First-principles data

crystal, symmetry, case, method, remark, result
O vacancy with added SH near the a-Al2O3/a-InGaZnO4 interface, -, 0.2 Å into the amorphous InGaZnO4 from interface 1, HSE06, one site in one model; the passivant doesn't stay bonded at the defect; its depth differs with its charge, "largest Hirshfeld-projected spin on any one atom, an S atom, charge state +4 0.58 Bohr magnetons"
C, Fd-3m, "Co on C's site, charge -1, spin 1, about C3v symmetry, nucleus: C with 3 C at 1.49 to 1.52 Å and 1 Co at 1.76 Å, 1.76 Å from the atom with the most spin, mean of 3 alike", r²SCAN on HSE06 geometries, in a test radical the isotropic part was over 25% off the all-electron value, ¹³C Fermi contact term a 8.01 MHz; axial component b of the carbon-13 hyperfine tensor (A∥ = a + 2b) 10.9 MHz
interstitially incorporated W in amorphous GeSe, -, "charge +6, Fermi level at mid-gap, mean over cells' lowest sites", r²SCAN+rVV10 on r²SCAN geometries, not checked against measurements; a learned potential made the glass, E_sol vs. bulk W 4.25 eV; dissolution energy with respect to a free W atom -4.11 eV
the reaction CH3OH* → CH2OH* + H* on Ru(10-15) precovered with 1.8 (Cp) per nm², -, 1.69 nm² cell, RPBE//rev-vdW-DF2, "the barrier may be too high, as the path starts above the reactants' lowest state", "ETS − EIS, with the adsorbed reactant as initial state 0.75 eV; Ea,rev (from separately adsorbed products) 0.93 eV"
A-type La2O3, -, "nearest-neighbor N_O–Si_La pair, charge +1, spin 1/2, on the O site with 6 La at a mean 2.73 Å, about Cs symmetry, nucleus: N with 5 La at 2.41 to 2.75 Å, part of the defect and with the most spin", DD-PBE0 on HSE06 geometries, this charge is never the stable one, isotropic hyperfine parameter A_iso of ¹⁴N 16.4 MHz; dipolar hyperfine coupling T of ¹⁴N (A∥ = A_iso + 2T) 37.0 MHz; CQ(¹⁴N) 5.68 MHz; Voronoi atomic spin population ρ 0.882 electrons
a single In adatom at a close-packed step of Ni(100), -, -, transition-state theory on r²SCAN+rVV10 with RPBE's prefactor, this method missed its lab check on barriers, k_edge per path for hopping along the step foot (T = 25 °C) 4.9e+07 s⁻¹; k_edge per path for hopping along the step foot (T = 100 °C) 4e+08 s⁻¹; k_edge per path for hopping along the step foot (T = 250 °C) 4.5e+09 s⁻¹; k_edge per path for hopping along the step foot (T = 400 °C) 1.7e+10 s⁻¹
amorphous In-Ga-Zn oxide (In:Ga:Zn = 3:2:1), -, "O atom (bonded to 2 In and 1 Ga; 2.87 Å from the defect) at an O vacancy holding two H (charge +2; as one H on metal and a hydroxyl; the missing O was bonded to 2 In, 1 Ga and 1 Zn; nearest metals Zn at 1.8 Å, Ga at 1.9 Å, In at 2.8 Å, In at 2.8 Å and In at 3.2 Å)", LAK on r²SCAN geometries, such values missed their lab check; a learned potential made the glass, electric quadrupole coupling constant C_Q of the O-17 nucleus 3.22 MHz
zinc-blende SiGe, -, "Ir_Si, an ordered alloy, net spin 0 μB at charge +1 and 1 μB at charge 0", DD-r²SCAN, -, total mass-weighted distortion ΔQ (+1/0) 2.33 amu^½ Å; largest atomic displacement between the +1 and 0 charge states 0.10 angstrom
GaAlAs2 (P-4m2) with Si on 3.12% of the As sites (6.8×10²⁰ cm⁻³), -, "ordered alloy, periodic array of neutral dopants, at the undoped r2SCAN lattice, no spin-orbit coupling", TASK on r²SCAN geometries, the same calculation in HSE06 missed its lab check, "calculated ΔEg (undoped host, same hole density, jellium background) 0.015 eV; Drude effective mass of the pure host with as many valence-band holes on a homogeneous negative background 0.481 mₑ; unscreened plasma energy of the pristine host with as many holes and a uniform compensating background charge 1.40 eV"
"alpha-cristobalite SiO2 (101) surface, single silanol coverage 4.9 /nm²", -, "reaction O-Zr(C5H5)(NMe2)2* + OH → O-Zr(C5H5)(NMe2)(OH)* + NMe2 (ligand's substitution by a radical; following O-H* + ZrCp(NMe2)3 → O-Zr(C5H5)(NMe2)2* + HNMe2; the grafted Zr is bonded to one O of the surface), 1.63 nm² cell", rev-vdW-DF2//r²SCAN+rVV10, not checked against measurements, ΔE_rxn from the separated reactants to the separated products -1.70 eV
In2O3 with an amorphous structure, -, "one He atom, at one cell's bottleneck, in a ring of 3 In and 3 O atoms, centred 1.82 Å from the nearest atom of the undisturbed glass, closest contact He to O 2.03 Å, at the transition state", r²SCAN+rVV10, a learned potential made the glass, highest harmonic frequency of the guest (host atoms fixed) 830 cm⁻¹; 2nd highest harmonic eigenfrequency of the guest with the glass immobilised 700 cm⁻¹
gaseous YCp2Br, -, name: bromobis(cyclopentadienyl)yttrium, binary-encounter-Bethe (BEB) theory on G0W0 levels//ωB97X-D3(BJ), not checked against measurements, "k_ion (Maxwellian electrons, kBT = 2 eV) 1.5e-15 m³/s; k_ion (Maxwellian electrons, kBT = 3 eV) 1e-14 m³/s; k_ion (Maxwellian electrons, kBT = 5 eV) 5.7e-14 m³/s; k_ion (Maxwellian electrons, kBT = 10 eV) 2.6e-13 m³/s"
near-interfacial C_i defect in an a-Al2O3/a-InGaZn4O7 stack, -, "3.5 Å into the amorphous InGaZn4O7 from interface 2, bonded to 3 O at charge +4, bonded to 1 In + 2 O at charge +2", r²SCAN, one site in one model; the glass itself may hold the carrier; includes a wider rearrangement of the stack; not converged with the cell's size; the same calculation in HSE06 missed its lab check, thermodynamic transition level ε(+4/+2) relative to the valence band maximum of amorphous InGaZn4O7 0.94 eV
amorphous gallium-zinc oxide (2:1 Ga:Zn), -, "Ga atom (bonded to 5 O; to 4 O without the defect; 2.72 Å from the defect) at interstitial H (charge -1; as a hydroxyl; nearest metals Ga at 2.5 Å, Zn at 2.6 Å, Ga at 2.7 Å, Zn at 2.7 Å and Zn at 2.9 Å)", HSE06 on r²SCAN geometries, such values missed their lab check; a learned potential made the glass; metals trap two of the electrons; includes a lasting rearrangement of the glass, ⁷¹Ga C_Q -23.9 MHz
CdTe (F-43m) with Cu on 6.25% of the Cd sites (9.0×10²⁰ cm⁻³), -, "periodic array of neutral dopants, at the undoped r2SCAN+rVV10 lattice, no spin-orbit coupling", TASK on r²SCAN geometries, not checked against measurements, Ω_cell × rms hole–dopant matrix element Mkk′ for k and k′ 0.68 Å⁻¹ apart at 0.19 eV from the band edge 160 eV Å³
hexagonal GeO2, -, "nearest-neighbor N_O–N_O pair, charge -1, spin 1/2, about C1 symmetry, nucleus: N with 2 Ge at 1.81 Å, part of the defect and with the most spin", r²SCAN on HSE06 geometries, this charge is never the stable one, CQ(¹⁴N) -3.70 MHz; Voronoi atomic spin population ρ 0.826 electrons
amorphous In-Ga-Zn-O (In:Ga:Zn = 5:1:6), -, "O atom (bonded to 1 In, 1 Ga and 2 Zn at 1.93 to 2.25 Å), defect-free, quenched sample 6", r²SCAN with semicore states, such values missed their lab check; a learned potential made the glass, electric quadrupole coupling constant C_Q of the O-17 nucleus -1.51 MHz
amorphous indium-zinc oxide (1:3 In:Zn), -, "O atom (bonded to 2 In and 2 Zn; 2.74 Å from the defect) at an O vacancy with one H 4.1 Å away (charge -1; as H on metal; the missing O was bonded to 1 In and 3 Zn; the metals nearest to the vacant site are In at 1.4 Å, Zn at 1.8 Å, Zn at 2.1 Å, Zn at 2.7 Å and Zn at 3.3 Å)", LAK on r²SCAN geometries, "such values missed their lab check; a learned potential made the glass; it may ionize in a larger cell; metals trap two of the electrons, and in HSE06 such forms are almost never as stable as charge +1; the sign means little, as η is near 1", electric quadrupole coupling constant C_Q of the O-17 nucleus -1.90 MHz
RuAl, Pm-3m, "Si migration by the vacancy mechanism, starting from Si on Ru's site and a vacancy of Ru, whose lowest pair has Si moved to Al's site", r²SCAN, this method missed its lab check, activation energy of diffusion at a fixed vacancy concentration 1.06 eV
"originally adsorbate-free Si(100) with buckled dimer rows in p(2×2) order, with 8.5 I nm⁻² added by adsorption", -, "removal of one surface atom as SiI4(g), 1.18 nm² cell", rev-vdW-DF2//r²SCAN+rVV10, "not checked against measurements; a rebuilt layer, which a real surface needn't reach; an upper bound", "energy required for removal at the least strongly held site found, any ligands being taken from the surface 1.35 eV"
Ta2N, "P-31m, #162", "C at a vacancy trap on the Ta sublattice, C next to 5 Ta, host N displaced off the lattice sites, including the vacancy's formation, C taken from diamond, removed Ta referred to the pure element", r²SCAN, not checked against measurements, energy of solution ΔE_sol (ZPE not included) 1.94 eV
single Mo adatom on Mn-substituted Al(111) (Mn in 1/4 of the top layer), -, -, r²SCAN+rVV10, "this method missed its lab check on metal adatoms; the adatom is metastable, as it's lower once it enters or rearranges the surface; the adatom is partly embedded, or the surface buckles under it; the added element's arrangement is assumed", atomic adsorption energy with respect to the isolated atom (negative means binding) -3.655 eV
HCHO* → CH2* + O* on Mo(110) precovered with 4.5 N(CH3)2/nm², -, 1.12 nm² cell, harmonic transition-state theory on r²SCAN+rVV10//rev-vdW-DF2, "the same calculation in rev-vdW-DF2 missed its lab check on clean surfaces' barriers; the layer rearranges into a higher form than its reference, and a lower one may exist", "log10 kf(200 °C) in s⁻¹ 5.2; log10 kf(300 °C) in s⁻¹ 6.6; log10 kf(400 °C) in s⁻¹ 7.6; log10 of the reverse rate constant in s⁻¹ at 300 °C, per site at unit coverages -10.2"
the gas-phase ligand exchange Al(C2H5)2(CH3) + Zn(C2H5)2 → Al(C2H5)3 + Zn(C2H5)(CH3), -, -, PW6B95-D3(BJ)//ωB97X-D3(BJ), not checked against measurements, H(products) − H(reactants) at 298 K -2.5 kJ/mol
monoclinic ZrO2, "P21/c, #14", "nearest-neighbor Cl_O–Ge_Zr pair, charge 0, spin 1/2, on the O site with 3 Zr at a mean 2.09 Å, about C1 symmetry, nucleus: Ge with 4 O at 1.82 to 2.16 Å and 1 Cl at 2.43 Å, part of the defect and with the most spin", r²SCAN on HSE06 geometries, this charge is never the stable one, Voronoi atomic spin population ρ 0.429 electrons
amorphous indium-zinc oxide (1:1 In:Zn), -, "H atom (neighbours Zn at 1.66 Å (which has 3 O), In at 1.92 Å (5 O); nearest O at 2.33 and 2.38 Å) at an O vacancy with one H 4.1 Å away (charge -1; as H on metal; the missing O was bonded to 2 In and 2 Zn; the metals nearest to the vacant site are Zn at 1.6 Å, In at 1.8 Å, In at 2.5 Å, In at 3.1 Å and Zn at 3.3 Å)", r²SCAN, "such values missed their lab check, which had only other elements; a learned potential made the glass; metals trap two of the electrons, and in HSE06 such forms are almost never as stable as charge +1", C_Q (e²qQ/h) of ²H 0.070 MHz; ηQ 0.26
amorphous In-Ga-Zn oxide (In:Ga:Zn = 2:3:1), -, "Ga atom (bonded to 5 O; 2.53 Å from the defect) at interstitial H (charge +1; as a hydroxyl; nearest metals Zn at 2.3 Å, Zn at 2.4 Å, Ga at 2.4 Å, Ga at 2.5 Å and In at 3.0 Å)", LAK on r²SCAN geometries, such values missed their lab check; a learned potential made the glass, ⁷¹Ga C_Q 21.8 MHz
short-circuited Pt(111)/Hf0.5Zr0.5O2(111)/Pt(111) capacitor with the film in the ferroelectric Pca2_1 phase, -, "6 cation planes thick, ordered alloy, fcc Pt strained to fit the film, abrupt single-domain model, polarization counted from cubic fluorite, with 1 O removed for each outermost cation at its top interface, polarized toward the top interface", PBEsol on r²SCAN+rVV10 geometries, not checked against measurements; an electrode reconstructed; the film became polar in the plane at an interface; an electrode reconstructed in the reference capacitor; includes any change in the interface's reconstruction, uncorrected oxygen removal energy at the stoichiometric interface with respect to O2 at 0 K 3.31 eV per O removed
glassy InGaZnO4, -, "O atom (bonded to 1 In, 1 Ga and 1 Zn; 3.65 Å from the defect) at an O vacancy holding one H (charge -1; as H on metal; the missing O was bonded to 2 Ga and 1 Zn; nearest metals Ga at 1.4 Å, Zn at 1.9 Å, Ga at 2.3 Å, Ga at 3.0 Å and Zn at 3.4 Å)", LAK on r²SCAN geometries, "such values missed their lab check; a learned potential made the glass; it may ionize in a larger cell; metals trap two of the electrons, and in HSE06 such forms are almost never as stable as charge +1", electric quadrupole coupling constant C_Q of the O-17 nucleus 4.49 MHz
amorphous gallium-zinc oxide (1:5 Ga:Zn), -, "O atom (bonded to 1 Ga and 2 Zn; 3.37 Å from the defect) at an O vacancy (charge 0; the missing O was bonded to 1 Ga and 2 Zn; nearest metals Ga at 1.5 Å, Zn at 1.5 Å, Zn at 1.8 Å, Ga at 3.1 Å and Zn at 3.2 Å)", HSE06 on r²SCAN geometries, such values missed their lab check; a learned potential made the glass, electric quadrupole coupling constant C_Q of the O-17 nucleus 4.94 MHz
TiTaN2, "I41/amd, #141", "F_i, another low site, F next to 2 Ti and 1 Ta and 4 N, host N displaced off the lattice sites, 0.78 Å from the nearest ideal N site", PBEsol on rescaled r²SCAN geometries, "not checked against measurements; the real crystal is probably full of vacancies, unlike this ideal one", "energy relative to r2SCAN's most stable site (F next to 1 Ti, 2 Ta and 4 N, host N displaced off the lattice sites), without zero-point energy -0.06 eV"
amorphous In-Zn oxide (In:Zn = 1:5), -, "Zn atom (bonded to 4 O; to 5 O without the defect; 3.57 Å from the defect) at interstitial H (charge -1; as H on metal; nearest metals Zn at 1.7 Å, Zn at 1.8 Å, Zn at 2.2 Å, Zn at 2.7 Å and Zn at 2.7 Å)", LAK on r²SCAN geometries, such values missed their lab check; a learned potential made the glass; usually not the lowest form at this charge, ⁶⁷Zn quadrupole coupling constant (C_Q) -15.4 MHz